Simulation summary

Task: estimate the GLLB-SC result for WMo3Te8 (Pmm2) (remark: doubtful).
Answer: hole mass (harmonic mean over directions) 0.629 m_e